orthorhombic tridymite (silicon(IV) oxide) (C2221, orthorhombic), (110) surface plane, 13.2 Å film | PBE | γ_surf 1.72 J m-2; vs experiment: SiO2 (amorphous): mean surface energy = 0.26 J/m² (296 K, total surface energy (enthalpy), heat of solution)
Ti2ReB2 (P4/mbm), F substituting for B, 25% F | rSCAN | density of states within about 0.4 eV of the Fermi energy 0.270 states/eV per atom
Co3 Fe2 (I4/mmm, tetragonal) | PBE | density 8.429 g/cc | mean nearest-neighbour distance 2.431 Å | cell parameter a 2.833 Å | c-axis length 14.16 Å | average distance from Co to its 12 nearest neighbors 2.581 Å
B1 Ga1 P2 (Pmc21, orthorhombic) | r2SCAN | formation enthalpy -0.32 eV/atom